formula  functional  work of separation [J m-2]  minimum interfacial distance [Å]  interface dipole [eV]
R3m GeTe(11-20) on C2/c LiTa3O8(110)  r2SCAN+rVV10  0.29  2.02  -0.56